r²SCAN predicts that the H_{i}–Va_{Hf} complex in HfO2 (Pca21) (charge -3, C1 symmetry, atom: the defect's H, with 1 O as neighbours) has a single-atom (Einstein) wavenumber (stiffest axis, with all other atoms held) of 3596 cm-1, a single-atom (Einstein) wavenumber (middle axis, with all other atoms held) of 807 cm-1 and a single-atom (Einstein) wavenumber (softest axis, with all other atoms held) of 446 cm-1. r²SCAN gives the K_{i}–C_{O} complex in alpha-quartz SiO2 (P3221) (charge 0, C1 symmetry, atom: the defect's C, with 3 Si as neighbours) a single-atom (Einstein) wavenumber (stiffest axis, with all other atoms held) of 910 cm-1, a single-atom (Einstein) wavenumber (middle axis, with all other atoms held) of 820 cm-1 and a single-atom (Einstein) wavenumber (softest axis, with all other atoms held) of 445 cm-1. RPBE at r2SCAN's lattice predicts that the O_{N}–N_{O} complex in sinoite (Si2N2O) (charge -2, C1 symmetry, atom: the defect's O, with 2 Si as neighbours) (remark: the structure may be metastable in r2SCAN) has a single-atom (Einstein) wavenumber (stiffest axis, with all other atoms held) of 546 cm-1. r²SCAN predicts that the C_{i} defect in beta-Si3N4 (charge +4, Cs symmetry, atom: the defect's C, with 3 N and 2 Si as neighbours) has a single-atom (Einstein) wavenumber (stiffest axis, with all other atoms held) of 1212 cm-1, a single-atom (Einstein) wavenumber (middle axis, with all other atoms held) of 1197 cm-1 and a single-atom (Einstein) wavenumber (softest axis, with all other atoms held) of 728 cm-1. r²SCAN gives the H_{i}–H_{i} complex in h-BN (P63/mmc) (at the measured lattice, charge 0, nearly C2h symmetry, atom: one of the defect's two H, with 1 H as neighbours) a single-atom (Einstein) wavenumber (stiffest axis, with all other atoms held) of 3169 cm-1, a single-atom (Einstein) wavenumber (middle axis, with all other atoms held) of 853 cm-1 and a single-atom (Einstein) wavenumber (softest axis, with all other atoms held) of 361 cm-1. r²SCAN predicts that the Mg_{Si}–C_{Si} complex in 4H-SiC (P63mc) (4H polytype, charge 0, C1 but nearly Cs symmetry, atom: the defect's C, with 3 C as neighbours) (remark: the ground state's spin is unsure) has a single-atom (Einstein) wavenumber (stiffest axis, with all other atoms held) of 982 cm-1, a single-atom (Einstein) wavenumber (middle axis, with all other atoms held) of 798 cm-1 and a single-atom (Einstein) wavenumber (softest axis, with all other atoms held) of 611 cm-1. HSE06 at r2SCAN's lattice predicts that the F_{i}–Sn_{Si} complex in diamond cubic Si (Fd-3m) (charge -1, C3v symmetry, atom: the defect's F, with 1 Si as neighbours) has a single-atom (Einstein) wavenumber (stiffest axis, with all other atoms held, 64-site cell, one k-point) of 344 cm-1. r²SCAN predicts that Si on Hf's site next to interstitial O in HfZrO4 (Pc) (polar orthorhombic phase, Hf and Zr in alternate (001) planes, charge 0, C1 symmetry, atom: the defect's Si, with 6 O as neighbours) (remark: the structure may be metastable in r2SCAN) has a single-atom (Einstein) wavenumber (stiffest axis, with all other atoms held) of 587 cm-1, a single-atom (Einstein) wavenumber (middle axis, with all other atoms held) of 464 cm-1 and a single-atom (Einstein) wavenumber (softest axis, with all other atoms held) of 393 cm-1. r²SCAN predicts that the O_{i}–S_{Ge} complex in diamond-cubic Ge (at the measured lattice, charge 0, C1 symmetry, atom: the defect's O, with 2 Ge as neighbours) has a single-atom (Einstein) wavenumber (stiffest axis, with all other atoms held) of 789 cm-1, a single-atom (Einstein) wavenumber (middle axis, with all other atoms held) of 375 cm-1 and a single-atom (Einstein) wavenumber (softest axis, with all other atoms held) of 126 cm-1. r²SCAN predicts that interstitial H next to interstitial O in InGaZnO4 (P2/m) (Ga and Zn ordered in rows, charge -1, C1 but nearly Cs symmetry, atom: the defect's O, with 1 H, 1 Ga, 2 Zn and 2 O as neighbours) (remark: the defect has a further local mode, which wasn't calculated) has a single-atom (Einstein) wavenumber (stiffest axis, with all other atoms held) of 942 cm-1, a single-atom (Einstein) wavenumber (middle axis, with all other atoms held) of 629 cm-1 and a single-atom (Einstein) wavenumber (softest axis, with all other atoms held) of 620 cm-1. r²SCAN predicts that the N_{i} defect in zincite (ZnO) (charge 0, Cs symmetry, atom: the defect's N, with 1 O and 2 Zn as neighbours) has a single-atom (Einstein) wavenumber (stiffest axis, with all other atoms held) of 843 cm-1, a single-atom (Einstein) wavenumber (middle axis, with all other atoms held) of 654 cm-1 and a single-atom (Einstein) wavenumber (softest axis, with all other atoms held) of 231 cm-1. r²SCAN gives the Va_{O}–Si_{Hf} complex in HfSiO4 (I41/amd) (charge +2, Cs symmetry, atom: the defect's Si, with 6 O and 1 Si as neighbours) a single-atom (Einstein) wavenumber (stiffest axis, with all other atoms held) of 455 cm-1, a single-atom (Einstein) wavenumber (middle axis, with all other atoms held) of 414 cm-1 and a single-atom (Einstein) wavenumber (softest axis, with all other atoms held) of 408 cm-1.